First-principles data

Task: estimate the HSE06 result for the (100) surface of platinum silicide (Pt4Si) (#129) (3.9 Å slab) (remark: doubtful).
Answer: density of electronic states g(E) within roughly 0.2 eV on either side of the Fermi level 0.415 states/eV per atom

Q: What does HISS+SOC give for the (100) surface of silver bismuth fluoride (AgBiF4) (#109) (11.5 Å slab)?
A: The theoretical band-gap energy is 3.99 eV.

Task: estimate the SG4 result for the intermetallic La4RuAu(110) surface (#15) (13.9 Å slab).
Answer: work function 2.64 eV

Q: What does HSEsol give for the intermetallic TiGa2(001) surface (#141) (18.1 Å slab) (remark: doubtful: it includes the strain energy of another functional's geometry)?
A: The E_surf is 1.55 J m⁻².

Q: What does PBEsol give for a Pb_Li center in cation-ordered rocksalt NbLi3O4 (1/12 substitution)?
A: The total magnetic moment per cell is 0.969 Bohr magnetons and the maximum local spin moment is 0.237 Bohr magnetons.

Measurements on undoped SnS (Pnma) find a band gap of 1.1 eV.
Task: estimate the HSE12+SOC result for Te substituting for S (site 1 of 2) in SnS (P4/m) (1 in 16).
Answer: theoretical maximum bandgap in the neighbourhood of the Fermi energy 0.983 eV and theoretical E_gap (HOMO-LUMO) 0.983 eV

Q: What does HLE17 give for intermetallic Mn2FePtNi4 (#2)?
A: The density of electronic states g(E) within roughly 0.4 eV on either side of the Fermi level is 0.658 states/eV per atom, the spin polarisation in the vicinity of the Fermi level is -58.44 % and the maximum local spin moment is 3.916 Bohr magnetons.

Q: What does PET-OMat-S (machine-learned potential) give for sodium chromium oxide (Na2CrO4) (#121) (remark: without LO-TO splitting)?
A: The highest Γ-point phonon frequency is 882 cm-1.

Task: estimate the SevenNet-l3i5 (machine-learned potential) result for a Zn_Ga center in intermetallic FeNiGa2 (#123) (1/16 substitution) (remark: doubtful: it relaxed to a cell whose proportions differ from the given one's by over 8%).
Answer: ΔE_sub 0.29 eV

Q: What does PBE0 give for an Al_Sn center in tungsten tin oxide (WSnO4) (#198) (1/4 substitution)?
A: The theoretical E_gap (HOMO-LUMO) is 2.930 eV, the total magnetic moment per cell is 1 Bohr magnetons and the maximum local spin moment is 0.250 Bohr magnetons.

Q: What does r2SCAN+SOC give for the intermetallic Sc2HfZn6(10-10) surface (#191) (12.9 Å slab)?
A: The density of electronic states g(E) within roughly 0.2 eV on either side of the Fermi level is 0.822 states/eV per atom.

Q: What does PBEsol+SOC give for the (001) surface of neptunium sulfide (NpS) (#225) (5.4 Å slab)?
A: The net magnetic moment μ is 1.76 μB/atom.

Q: What does r2SCAN+rVV10 give for a V_Te× center (site 6 of 7) in Mo2W2STe7 (#156) (36-atom simulation cell, with respect to the elemental phases) (remark: doubtful: a reported test of magnetic order or of stability may not show what is said of it)?
A: The formation energy is 2.01 eV.

Q: What does PBEsol give for intermetallic SrPt4Ga2 (#136)?
A: The density of electronic states g(E) within roughly 0.4 eV on either side of the Fermi level is 0.383 states/eV per atom, the G_VRH is 60.90 GPa, the VRH Young's modulus is 162.1 GPa, the elastic constant C11 is 204.8 GPa, the elastic constant C12 is 140.7 GPa and the elastic constant C13 is 123.4 GPa.

Task: estimate the WC result for intermetallic RhPtPd6 (#123).
Answer: density of electronic states g(E) within roughly 0.4 eV on either side of the Fermi level 1.687 states/eV per atom

Task: estimate the LDA result for a Br_Se center (site 2 of 3) in Rb2Sb2SSe3 (#1) (1/12 substitution).
Answer: total magnetic moment per cell 1 Bohr magnetons and maximum local spin moment 0.721 Bohr magnetons

Q: What does HSE06 give for a V_Mn× center in a sheet of magnesium manganese iodide (Mg2MnI6) (36-atom simulation cell, with respect to the elemental phases) (remark: doubtful: it includes the strain energy of another functional's geometry)?
A: The formation energy is 5.21 eV.

Q: What does HSE06 give for intermetallic Sr2CaAu2 (#127)?
A: The density of electronic states g(E) within roughly 0.4 eV on either side of the Fermi level is 0.507 states/eV per atom.

Q: What does r2SCAN give for hafnium zirconium manganese germanide (HfZrMn3Ge4) (#42)?
A: The density of electronic states g(E) within roughly 0.4 eV on either side of the Fermi level is 0.350 states/eV per atom, the spin polarisation in the vicinity of the Fermi level is 12.54 % and the maximum local spin moment is 2.566 Bohr magnetons.

Q: What does MS-PBEl give for Sn5SSe4 (C2/m) (remark: doubtful: it includes the strain energy of another functional's geometry)?
A: The formation enthalpy is -0.33 eV per atom.

Q: What does r2SCAN give for intermetallic Pt5In2Ga (#55)?
A: The shear sound speed (polycrystalline) is 1.386 km s⁻¹ and the Debye temperature ΘD from the average sound velocity is 184.9 K.

Q: What does r2SCAN-L give for Ta substituting for Ti (site 1 of 3) in Ti5Ge (C2/m) (1 in 30) (remark: doubtful: it includes the strain energy of another functional's geometry)?
A: The ΔE_sub is 0.52 eV.

Q: What does HSE06 give for Si substituting for P in Al4N3P (Pm) (1 in 4)?
A: The theoretical maximum bandgap in the neighbourhood of the Fermi energy is 1.462 eV, the theoretical E_gap (HOMO-LUMO) is 0.532 eV, the total magnetic moment per cell is 1 Bohr magnetons and the maximum local spin moment is 0.070 Bohr magnetons.

Q: What does PBEsol give for niobium germanide (Nb10Ge7) (#162)?
A: The volume per atom is 16.4 Å³/atom.

Task: estimate the PBEsol result for an Al_Zn center in Zn2NiIr2FeTa2 (#115) (1/8 substitution).
Answer: density of electronic states g(E) within roughly 0.4 eV on either side of the Fermi level 0.474 states/eV per atom

Task: estimate the HSE06 result for the intermetallic TiMoAl2(010) surface (#44) (10.5 Å slab).
Answer: theoretical band-gap energy 0.00 eV

Task: estimate the PBEsol result for ordered Mg0.5Cd0.5Se (#166).
Answer: theoretical minimum vertical band gap 0.766 eV

Task: estimate the r2SCAN result for a V_Cl× center in NaICl2 (#166) (28-atom simulation cell, with respect to the elemental phases).
Answer: formation energy 1.63 eV

Task: estimate the PBEsol result for the intermetallic Sc2RuZn4(100) surface (#129) (13.4 Å slab).
Answer: density of electronic states g(E) within roughly 0.2 eV on either side of the Fermi level 0.332 states/eV per atom

Task: estimate the PBEsol result for a La_Ba center (10-fold site) in intermetallic Ba4Al5 (#194) (1/16 substitution).
Answer: ΔE_sub 0.15 eV

Q: What does AM05 give for the intermetallic Mg3Y3CuZn2(10-10) surface (#189) (12.8 Å slab)?
A: The work function is 2.38 eV.

Task: estimate the LDA result for the (010) surface of vanadium hafnium molybdenum oxide (V2HfMoO8) (#35) (10.0 Å slab).
Answer: density of electronic states g(E) within roughly 0.2 eV on either side of the Fermi level 0.580 states/eV per atom, spin polarisation in the vicinity of the Fermi level 49.92 % and maximum local spin moment 1.374 Bohr magnetons